First-principles data

At the HISS+SOC level, the (100) surface of Na2TlPO4 [I-42m] (8.4 Å film) shows an electron affinity of 3.43 eV. At the HSE level, Pb substituting for Ir in a sheet of IrSF (1 in 12) (remark: doubtful) shows an electron affinity of 5.60 eV. At the HSE level, the (100) surface of La2Fe2O3S2 [I4/mmm] (3.9 Å film) shows an electron affinity of 3.63 eV. At the r²SCAN level, wurtsalt ZnZrN₂ (112̄0) [P3m1] (thickness t = 4.9 Å) shows an electron affinity of 2.26 eV. At the SCAN+rVV10 level, a sheet of At1 Hf1 N1 [Pmmn] (1 monolayer) shows an electron affinity of 3.84 eV. According to HISS, As1 Au1 Sr1 (112̄0) [P6₃/mmc] (thickness t = 11.1 Å) has an electron affinity of 3.68 eV. At the HSE level, the (100) surface of MgZnO2 [P-4m2] (4.9 Å film) shows an electron affinity of 2.92 eV. At the BEEF-vdW level, Se4 Ti5 (001) [I4/m] (thickness t = 3.4 Å) shows an electron affinity of 3.90 eV.